Pb2Sn2SeTe3 [R-3m, #166]; r2SCAN; shear modulus (VRH average) 28.38 GPa; Young's modulus (Voigt–Reuss–Hill average) 70.26 GPa; c11 80.37 GPa; c12 20.76 GPa; c13 33.21 GPa
LuScS2Br2 [Pmm2, #25]; MACE-MPA-0+D3(BJ) (machine-learned potential); shear modulus (VRH average) 20.08 GPa; Young's modulus (Voigt–Reuss–Hill average) 47.71 GPa; polycrystalline Poisson's ratio ν (Hill average) 0.188
Pd-Al compound Pd5Al6 [C2/m, #12]; PET-MAD-S 1.6 (machine-learned potential); shear modulus (VRH average) 62.91 GPa; Young's modulus (Voigt–Reuss–Hill average) 163.7 GPa; polycrystalline Poisson's ratio ν (Hill average) 0.301; aggregate compressional wave velocity VP 5.619 km/s; speed of sound (shear waves, polycrystal) 2.998 km/s; elastic Debye temperature θD 404.6 K
La2Mn2CGe2 [C2/m, #12]; MACE-MPA-0 (machine-learned potential); shear modulus (VRH average) 33.57 GPa; Young's modulus (Voigt–Reuss–Hill average) 86.71 GPa; polycrystalline Poisson's ratio ν (Hill average) 0.292; aggregate compressional wave velocity VP 4.104 km/s; speed of sound (shear waves, polycrystal) 2.226 km/s; elastic Debye temperature θD 276.7 K
scandium manganese carbide Sc3MnC3 [Cmcm, #63]; PET-OMat-S (machine-learned potential); shear modulus (VRH average) 77.67 GPa; Young's modulus (Voigt–Reuss–Hill average) 196.9 GPa; polycrystalline Poisson's ratio ν (Hill average) 0.268; aggregate compressional wave velocity VP 7.752 km/s; speed of sound (shear waves, polycrystal) 4.365 km/s; elastic Debye temperature θD 612.7 K
RbCdSbBr6 [P312]; PET-OMat-S (machine-learned potential); shear modulus (VRH average) 4.07 GPa; Young's modulus (Voigt–Reuss–Hill average) 10.85 GPa; c11 22.66 GPa; c12 12.45 GPa; c13 7.55 GPa; c33 9.78 GPa
barium magnesium lead germanide Ba4Mg4Pb3Ge [I4mm, #107]; PET-OMAD-S (machine-learned potential); shear modulus (VRH average) 17.71 GPa; Young's modulus (Voigt–Reuss–Hill average) 43.75 GPa; highest Γ-point phonon frequency of the simulation cell 237.8 cm-1; E_mix (ref. BaMgPb and BaMgGe, both P4/nmm) 10.63 meV per atom; polycrystalline Poisson's ratio ν (Hill average) 0.235; aggregate compressional wave velocity VP 2.961 km/s
Ta2NiPd3Au2 [C222]; EAM (force field) (remark: doubtful: it relaxed to a cell whose proportions differ from the given one's by over 8%); shear modulus (VRH average) 17.83 GPa; Young's modulus (Voigt–Reuss–Hill average) 51.46 GPa; highest Γ-point phonon frequency of the simulation cell 192.8 cm-1; E_mix (ref. TaPd2Au and TaNi2Au, both I4/mmm) -7.815 meV per atom; polycrystalline Poisson's ratio ν (Hill average) 0.443; aggregate compressional wave velocity VP 3.452 km/s
Sn3Ge3Se4Te2 [Cm, #8]; PET-OMat-S (machine-learned potential); shear modulus (VRH average) 15.89 GPa; Young's modulus (Voigt–Reuss–Hill average) 40.53 GPa; polycrystalline Poisson's ratio ν (Hill average) 0.275; aggregate compressional wave velocity VP 3.002 km/s; speed of sound (shear waves, polycrystal) 1.672 km/s; elastic Debye temperature θD 182.8 K
Mn-Cu-Ga compound MnCuGa [P-62m, #189]; PET-OMat-S (machine-learned potential); shear modulus (VRH average) 56.98 GPa; Young's modulus (Voigt–Reuss–Hill average) 143.5 GPa; c11 194.6 GPa; c12 64.49 GPa; c13 64.02 GPa; c33 135.0 GPa
Sc2BiSbO8 [Cmmm, #65]; SevenNet-0 (machine-learned potential); shear modulus (VRH average) 69.92 GPa; Young's modulus (Voigt–Reuss–Hill average) 181.6 GPa; polycrystalline Poisson's ratio ν (Hill average) 0.299; aggregate compressional wave velocity VP 6.411 km/s; speed of sound (shear waves, polycrystal) 3.434 km/s; elastic Debye temperature θD 488.1 K
Pt-Cu compound PtCu8 [I4/mmm, #139]; PET-MAD-S 1.6 (machine-learned potential); shear modulus (VRH average) 55.69 GPa; Young's modulus (Voigt–Reuss–Hill average) 148.1 GPa; c11 240.8 GPa; c12 75.02 GPa; c13 120.5 GPa; c33 189.1 GPa
In2Te4S [C2/m, #12]; PET-MAD-S 1.6+D3(BJ) (machine-learned potential); shear modulus (VRH average) 11.57 GPa; Young's modulus (Voigt–Reuss–Hill average) 29.55 GPa; highest Γ-point phonon frequency of the simulation cell 215.1 cm-1; polycrystalline Poisson's ratio ν (Hill average) 0.277
BeCdHg2Te4 [I-4]; MACE-MPA-0 (machine-learned potential); shear modulus (VRH average) 15.19 GPa; Young's modulus (Voigt–Reuss–Hill average) 40.22 GPa; highest Γ-point phonon frequency of the simulation cell 422.2 cm-1; E_mix (ref. BeCd3Te4 and BeHg3Te4, both I-42m) -0.530 meV per atom; polycrystalline Poisson's ratio ν (Hill average) 0.324; aggregate compressional wave velocity VP 2.991 km/s
Mn-Fe-Co-Al compound Mn4FeCo3Al4 [I4mm, #107]; MACE-MPA-0 (machine-learned potential); shear modulus (VRH average) 93.75 GPa; Young's modulus (Voigt–Reuss–Hill average) 235.7 GPa; highest Γ-point phonon frequency of the simulation cell 328.7 cm-1; E_mix (ref. MnFeAl and MnCoAl, both P4/nmm) -11.49 meV per atom; polycrystalline Poisson's ratio ν (Hill average) 0.257; aggregate compressional wave velocity VP 6.565 km/s
In4AsPSb2 [I-4, #82]; GAM; shear modulus (VRH average) 23.48 GPa; Young's modulus (Voigt–Reuss–Hill average) 58.30 GPa; highest Γ-point phonon frequency of the simulation cell 263.1 cm-1; E_mix (ref. In2PSb and In2AsSb, both I-42d) 1.806 meV per atom; polycrystalline Poisson's ratio ν (Hill average) 0.241; empirical-model Hv 3.546 GPa